Simulation summary

According to DFT-r2SCAN, HfIrGa [P-62m, #189] has a nearest neighbours (Ir–Ga) of 2.60 Å and a nearest neighbours (Hf–Ir) of 2.79 Å.

According to DFT-r2SCAN, ZrV2Mo [Immm, #71] has a nearest neighbours (V–Mo) of 2.59 Å and a nearest neighbours (Zr–Mo) of 2.84 Å.

According to DFT-r2SCAN, Eu(OH)2·H2O [P21/m, #11] has a nearest neighbours (O–H) of 0.96 Å and a nearest neighbours (Eu–O) of 2.51 Å.

According to DFT-r2SCAN, LaGa2Al2 [I4/mmm, #139] has a nearest neighbours (Ga–Ga) of 2.54 Å, a nearest neighbours (Ga–Al) of 2.62 Å and a nearest neighbours (La–Ga) of 3.27 Å.